{"formula": "amorphous In-Ga-Zn oxide (In:Ga:Zn = 3:1:2)", "case": "O atom (bonded to 2 In, 1 Ga and 1 Zn; 3.14 Å from the defect) at an O vacancy holding one H (charge +1; as H on metal; the missing O was bonded to 2 In and 1 Ga; nearest metals In at 2.0 Å, In at 2.4 Å, Ga at 2.4 Å, Ga at 3.2 Å and Zn at 3.5 Å)", "xc": "DFT (r2SCAN)", "remark": "not checked against measurements; a learned potential made the glass; without the cell's charged background, about 0.2 eV higher per unit of positive charge; with the core hole its sign may differ", "O 1s binding energy shift without final-state effects, relative to the O average in the defect-free film [eV]": 0.65, "initial-state O 1s core-level binding energy shift relative to the same atom in the defect-free structure [eV]": 0.14}